Calculated properties

Within r²SCAN+U, Mg2MnHfO6 (R3) is found to have a field gradient Vzz (Mn) of -0.031 ×10²¹ V/m², a field gradient's asymmetry (Mn) of 0.00, a quadrupole coupling size (Mn) of 0.250 MHz, a highest NQR line (Mn) of 0.075 MHz, a field gradient Vzz (Hf) of 5.38 ×10²¹ V/m² and a field gradient's asymmetry (Hf) of 0.00.

(H3O)CdCl3 (Pnma) was studied in r²SCAN+rVV10, where its field gradient Vzz (Cd) equals 3.99 ×10²¹ V/m², its field gradient's asymmetry (Cd) equals 0.87, its field gradient Vzz (O) equals -12.5 ×10²¹ V/m², its field gradient's asymmetry (O) equals 0.13, its quadrupole coupling size (O) equals 7.75 MHz and its highest NQR line (O) equals 2.32 MHz.

Cs3Rb3AlF8 (R-3m) was studied in r2SCAN, where its field gradient Vzz (Cs) equals 10.7 ×10²¹ V/m², its field gradient's asymmetry (Cs) equals 0.88, its quadrupole coupling size (Cs) equals 0.886 MHz, its highest NQR line (Cs) equals 0.174 MHz, its field gradient Vzz (Rb) equals 6.89 ×10²¹ V/m² and its field gradient's asymmetry (Rb) equals 0.06.

Hf2ZrB6 (P6/mmm) was studied in r2SCAN, where its field gradient Vzz (Hf) equals 10.5 ×10²¹ V/m², its field gradient's asymmetry (Hf) equals 0.00, its quadrupole coupling size (Hf) equals 852 MHz, its highest NQR line (Hf) equals 183 MHz, its field gradient Vzz (Zr) equals 4.17 ×10²¹ V/m² and its field gradient's asymmetry (Zr) equals 0.00.

Al2B24C (Pnn2) was studied in r2SCAN, where its field gradient Vzz (C) equals 0.71 ×10²¹ V/m² and its field gradient's asymmetry (C) equals 0.38.

Within r2SCAN, NaZnHP2O7 (P-1) is found to have a field gradient Vzz (Na) of 1.01 ×10²¹ V/m², a field gradient's asymmetry (Na) of 0.53, a quadrupole coupling size (Na) of 2.53 MHz, a highest NQR line (Na) of 1.33 MHz, a field gradient Vzz (Zn) of 2.17 ×10²¹ V/m² and a field gradient's asymmetry (Zn) of 0.56.

Pd2Sn (Pnma) was studied in r2SCAN, where its field gradient Vzz (Sn) equals 10.0 ×10²¹ V/m² and its field gradient's asymmetry (Sn) equals 0.24.

Tl2AcScTe4 (P2/m) was studied in r²SCAN+rVV10, where its field gradient Vzz (Sc) equals -0.79 ×10²¹ V/m², its field gradient's asymmetry (Sc) equals 0.90, its quadrupole coupling size (Sc) equals 4.18 MHz, its highest NQR line (Sc) equals 0.817 MHz, its field gradient Vzz (Ac) equals -7.56 ×10²¹ V/m² and its field gradient's asymmetry (Ac) equals 0.54.

NiHfF6 (R-3) was studied in r²SCAN+U, where its field gradient Vzz (Ni) equals -0.061 ×10²¹ V/m², its field gradient's asymmetry (Ni) equals 0.02, its quadrupole coupling size (Ni) equals 0.238 MHz, its highest NQR line (Ni) equals 0.119 MHz, its field gradient Vzz (Hf) equals -1.57 ×10²¹ V/m² and its field gradient's asymmetry (Hf) equals 0.01.

Within r²SCAN+rVV10, La4GeSe3 (I4/mmm) is found to have a field gradient Vzz (Ge) of -2.66 ×10²¹ V/m², a field gradient's asymmetry (Ge) of 0.00, a quadrupole coupling size (Ge) of 12.6 MHz and a highest NQR line (Ge) of 2.10 MHz.

Within r²SCAN+rVV10, Ti(SO4)2·2H2O (P2_1/c) is found to have a field gradient Vzz (Ti) of 1.95 ×10²¹ V/m², a field gradient's asymmetry (Ti) of 0.13, a quadrupole coupling size (Ti) of 11.6 MHz, a highest NQR line (Ti) of 2.49 MHz, a field gradient Vzz (S) of -4.80 ×10²¹ V/m² and a field gradient's asymmetry (S) of 0.57.

Sc12Ni5Sb (Immm) was studied in r2SCAN, where its field gradient Vzz (Sb) equals 5.42 ×10²¹ V/m², its field gradient's asymmetry (Sb) equals 0.13, its quadrupole coupling size (Sb) equals 71.2 MHz and its highest NQR line (Sb) equals 21.3 MHz.

Within r2SCAN, Y5Ir4In (P4/mmm) is found to have a field gradient Vzz (In) of -13.3 ×10²¹ V/m², a field gradient's asymmetry (In) of 0.00, a quadrupole coupling size (In) of 248 MHz and a highest NQR line (In) of 41.3 MHz.

C6H4CaN2O5 (P2_1/c) was studied in r²SCAN+rVV10, where its field gradient Vzz (Ca) equals -1.52 ×10²¹ V/m², its field gradient's asymmetry (Ca) equals 0.94, its quadrupole coupling size (Ca) equals 1.50 MHz and its highest NQR line (Ca) equals 0.290 MHz.

Within r²SCAN+rVV10, VO(PO4) (P4/n) is found to have a field gradient Vzz (V) of 1.04 ×10²¹ V/m², a field gradient's asymmetry (V) of 0.00, a quadrupole coupling size (V) of 1.31 MHz, a highest NQR line (V) of 0.280 MHz, a field gradient Vzz (P) of 0.97 ×10²¹ V/m² and a field gradient's asymmetry (P) of 0.00.

Na2Ag2NiCl6 (C2/m) was studied in r²SCAN+U+rVV10, where its field gradient Vzz (Ni) equals -2.89 ×10²¹ V/m², its field gradient's asymmetry (Ni) equals 0.01, its quadrupole coupling size (Ni) equals 11.3 MHz and its highest NQR line (Ni) equals 5.67 MHz.

EuRh3B2 (P6/mmm) was studied in r2SCAN, where its field gradient Vzz (Eu) equals 35.2 ×10²¹ V/m², its field gradient's asymmetry (Eu) equals 0.00, its quadrupole coupling size (Eu) equals 769 MHz, its highest NQR line (Eu) equals 231 MHz, its field gradient Vzz (Rh) equals -1.60 ×10²¹ V/m² and its field gradient's asymmetry (Rh) equals 0.57.

Within r2SCAN, Sr3In (P4/mmm) is found to have a field gradient Vzz (In) of -3.95 ×10²¹ V/m², a field gradient's asymmetry (In) of 0.00, a quadrupole coupling size (In) of 73.7 MHz and a highest NQR line (In) of 12.3 MHz.

Within r2SCAN, LaCo9Ga4 (I4/mcm) is found to have a field gradient Vzz (La) of -4.02 ×10²¹ V/m², a field gradient's asymmetry (La) of 0.00, a quadrupole coupling size (La) of 20.0 MHz, a highest NQR line (La) of 4.29 MHz, a field gradient Vzz (Ga) of -4.92 ×10²¹ V/m² and a field gradient's asymmetry (Ga) of 0.35.

Within r²SCAN+rVV10, RbKGeI4 (I4mm) is found to have a field gradient Vzz (Rb) of -1.03 ×10²¹ V/m², a field gradient's asymmetry (Rb) of 0.00, a quadrupole coupling size (Rb) of 3.31 MHz, a highest NQR line (Rb) of 1.66 MHz, a field gradient Vzz (K) of -0.67 ×10²¹ V/m² and a field gradient's asymmetry (K) of 0.00.

Within r2SCAN, HfRh4Zn2Ga (P4/mmm) is found to have a field gradient Vzz (Ga) of 0.32 ×10²¹ V/m², a field gradient's asymmetry (Ga) of 0.00, a quadrupole coupling size (Ga) of 1.31 MHz and a highest NQR line (Ga) of 0.654 MHz.

C8H8Br2CoN2S2 (C2/c) was studied in r²SCAN+rVV10, where its field gradient Vzz (N) equals -5.30 ×10²¹ V/m², its field gradient's asymmetry (N) equals 0.39, its quadrupole coupling size (N) equals 2.62 MHz, its highest NQR line (N) equals 2.22 MHz, its field gradient Vzz (Co) equals -5.48 ×10²¹ V/m² and its field gradient's asymmetry (Co) equals 0.89.

Within r2SCAN, Mg3IrAl3Ge2 (P-62m) is found to have a field gradient Vzz (Mg) of -1.07 ×10²¹ V/m², a field gradient's asymmetry (Mg) of 0.14, a quadrupole coupling size (Mg) of 5.17 MHz, a highest NQR line (Mg) of 1.54 MHz, a field gradient Vzz (Al) of 1.64 ×10²¹ V/m² and a field gradient's asymmetry (Al) of 0.73.

Ba(OCN)I (Pnma) was studied in r2SCAN, where its field gradient Vzz (O) equals 11.1 ×10²¹ V/m², its field gradient's asymmetry (O) equals 0.10, its quadrupole coupling size (O) equals 6.86 MHz, its highest NQR line (O) equals 2.06 MHz, its field gradient Vzz (N) equals -0.91 ×10²¹ V/m² and its field gradient's asymmetry (N) equals 0.21.